PET-OMAD-S (machine-learned potential) run on MgZnTe2 (I-42d), +1% biaxial strain in the (110) plane, other dimensions held finished: lowest optical phonon at the zone centre (negative if imaginary) = 52.44 cm⁻¹
HSE06 run on Ag2GaSn (P4/mmm) (remark: doubtful: it includes the strain energy of another functional's geometry) finished: formation energy = 0.07 eV per atom